TaMoAs<sub>2</sub> [Imm2, No. 44], +1% (100) biaxial strain | PBEsol | λ: 0.302 | mean free path of electrons at 300 K: 7.630 nm
H<sub>4</sub>SnN<sub>2</sub>F<sub>2</sub> [C2/m, No. 12] | HSE06+D3(BJ) | calculated minimum direct band gap: 4.881 eV
BiTeF [P6<sub>3</sub>mc, No. 186], +1% (0001) biaxial strain | PBE0-1/3+SOC (remark: without LO-TO splitting) | highest Γ-point phonon frequency: 213 cm^-1
Y<sub>4</sub>HfZrP<sub>6</sub> [Cmmm, No. 65] | HISS+SOC | calculated band-gap energy: 0.0 eV
LaY<sub>2</sub>Sn [P4mm, No. 99] | PBEsol | unscreened plasma frequency along c: 3.671 eV | orientationally averaged ρλ figure of merit: 16.18 10⁻¹⁶ Ω m² | (ρλ)_ab: 18.72 10⁻¹⁶ Ω m² | ρ<sub>0</sub> × λ (∥ c): 12.72 10⁻¹⁶ Ω m² | Poisson's ratio ν<sub>H</sub> in the Hill approximation: 0.291 | speed of sound (longitudinal, polycrystalline): 3.679 km s⁻¹
Ti<sub>2</sub>Mo<sub>3</sub>WC<sub>3</sub> [P3m1, No. 156] | PET-OMAD-S (machine-learned potential) | ΔE<sub>f</sub>: -0.4 eV per atom
3R-copper aluminum dioxide | PBEsol | orientation-averaged phonon thermal conductivity at 300 K: 60.83 W/mK | κ<sub>ph</sub>(300 K) perpendicular to the c axis: 55.27 W/mK | lattice thermal conductivity parallel to c (300 K): 71.95 W/mK | average κ<sub>L</sub> at 300 K (isotopically pure): 61.67 W/mK; vs lab value: thermal conductivity 3.5 W/(m K) (delafossite, 298 K), thermal conductivity 3.5 W/(m K) (delafossite, 298 K, bulk material)
HfVP [P-62m, No. 189] | PBEsol+DMFT | maximum PM-phase persistent d-shell moment: 0.611 Bohr magnetons | largest instantaneous d-electron local moment: 1.936 Bohr magnetons | quasiparticle mass enhancement factor m*/m<sub>b</sub>: 1.478
Sc<sub>2</sub>PtAg [P4/mmm, No. 123] | PBEsol | ρ<sub>0</sub> × λ (∥ c): 8.889 10⁻¹⁶ Ω m²
χ-WCo<sub>3</sub>, uniaxially strained by -1% along [0001] | PET-OMat-S (machine-learned potential) | strain-induced change in total energy: 1.631 meV/atom | uniaxial stress (tension positive): -4.479 GPa
Ge<sub>2</sub>N<sub>2</sub>O [Cmc2<sub>1</sub>, No. 36] | PBEsol | ΔE<sub>f</sub>: -0.6 eV per atom
Rb2SeCl4IBr [I4mm], +0.75% shear strain between [100] and [001] | HSE06 | calculated minimum direct band gap: 2.803 eV
TiTaCo<sub>2</sub>Ge<sub>2</sub> [P4mm, No. 99], at the lattice parameters of TiTaV<sub>2</sub>Ge<sub>2</sub> | r2SCAN | density of states within about 0.2 eV of the Fermi energy: 0.620 states/eV per atom | degree of spin polarisation around E<sub>F</sub>: -36.08 % | largest local magnetic moment (spin contribution): 1.781 Bohr magnetons
Nb<sub>3</sub>CrC<sub>4</sub> [Pm-3m, No. 221] | PBEsol | density of states within about 0.4 eV of the Fermi energy: 0.421 states/eV per atom | degree of spin polarisation around E<sub>F</sub>: 14.71 % | G<sub>VRH</sub>: 201.0 GPa | polycrystalline Young's modulus (Hill): 494.2 GPa | largest normal-mode wavenumber at the simulation cell's Brillouin-zone center: 630.1 cm^-1 | largest local magnetic moment (spin contribution): 1.906 Bohr magnetons
Mg<sub>2</sub>Cd<sub>3</sub>HgSe<sub>6</sub> [P3m1, No. 156] | PBEsol | lowest ω<sub>opt</sub>(Γ) (< 0 if imaginary): 18.13 cm^-1 | orientation-averaged phonon thermal conductivity at 300 K: 2.457 W/mK | κ<sub>ph</sub>(300 K) perpendicular to the c axis: 2.971 W/mK | average κ<sub>L</sub> at 300 K (isotopically pure): 2.504 W/mK
KMgCuS<sub>2</sub> [P2/c, No. 13], 1.5 GPa | PET-OMat-S+D3(BJ) (machine-learned potential) (remark: doubtful; without LO-TO splitting) | highest Γ-point phonon frequency: 424 cm^-1